According to PET-OMAD-S (machine-learned potential), In3La (Pm-3m, cubic) has a volume of 26.0 A^3/atom.
According to PET-OMAD-S (machine-learned potential), FeSeS (Pmn2_1, orthorhombic) (ε_biax = +2.4% in the (100) plane, all other strains zero) has a strain energy of 17.63 meV/atom and an average in-plane stress (tensile positive) of 7.605 GPa.
According to DFT (r2SCAN), SnPbTe2 (Pmma, orthorhombic) (+0.5% equibiaxial strain in (001)) (remark: doubtful) has an electronic DOS in a window of about ±0.2 eV centered on the Fermi energy of 0.064 states/eV per atom.
At the SevenNet-0 (machine-learned potential) level, manganese selenide (MnSe) (P6_3/mmc, hexagonal) (remark: not the ground state; without LO-TO splitting) shows a highest Γ-point phonon frequency of 188 1/cm.
According to HSE06@PBE, ZrGe2SiO8 (C2) has a calculated band-gap energy of 6.29 eV.
According to r2SCAN+rVV10, SnBaS2 (P2_1/c, monoclinic) (uniaxially strained by +2% along [010]) has a direction-averaged hole mass m_h (harmonic mean) of 0.479 mₑ, a strain energy of 1.634 meV/atom and a σ (uniaxial, tension positive) of 0.888 GPa.
According to DFT (r2SCAN), Al3AsSb2 (I-4m2) has an electron effective mass m* of 0.18 mₑ.
At the PBE+U level, Gd3Y2Zn2 (P63/mmc) shows a volume of 27.8 A^3/atom.
According to WC, Al3GaO6 (R32, rhombohedral) (remark: doubtful: it includes the strain energy of another functional's geometry) has an E − E(R3 ordering) of 11.21 meV/atom.
According to LDA (VWN), NiCo3Fe4 (Cmmm, orthorhombic) has an electronic DOS in a window of about ±0.2 eV centered on the Fermi energy of 1.101 states/eV per atom, a spin polarization P close to the Fermi level of -71.50 % and a largest atomic spin magnetic moment of 2.709 μ_B.
At the MACE-MPA-0 (machine-learned potential) level, Sn2AlCuO6 (R3, rhombohedral) shows a wavenumber of the lowest-lying optical phonon at the Brillouin zone centre (negative if imaginary) of 63.68 1/cm.
According to MACE-MPA-0 (machine-learned potential), Hf2ThO6 (C2/m, monoclinic) has a K_0 of 134 GPa.
According to DFT (r2SCAN), MoW3Se8 (P-6m2, hexagonal) (remark: doubtful) has an electron effective mass m* of 0.59 mₑ.
According to DFT-PBEsol, AlAgLi2 (F-43m, cubic) has a ΔH_f of -0.25 eV atom⁻¹.
At the DFT-PBEsol level, SnSi (Pmma, orthorhombic) (ε_biax = -3% in the (010) plane, all other strains zero) shows a mean nearest-neighbour distance of 2.499 Å, a minimum first-shell coordination distance d_min of Si of 2.382 Å and a longest Si–X distance (X = first-shell neighbor) of 2.536 Å.
At the PET-OMat-S (machine-learned potential) level, PdAuMg6 (P4/mmm, tetragonal) shows a shear modulus (VRH average) of 18.88 GPa, a Hill-averaged Young's modulus of 51.06 GPa, a C11 of 62.73 GPa, a C12 of 56.90 GPa, a C13 of 53.10 GPa and a C33 of 66.40 GPa.